DFT results

compound; space group; case; functional; lattice constant c [Å]; density [g/cm³]; mean distance to the nearest neighbour [Å]; shortest distance from O to its first shell of neighbours [Å]; longest distance from O to its first shell of neighbours [Å]; strain normal to the (10-10) plane [%]
Cu2 Ga1 In1 O4; #164; -1% (10-10) biaxial strain; PBE; 11.56; 6.123; 1.913; 1.847; 2.097; 1.046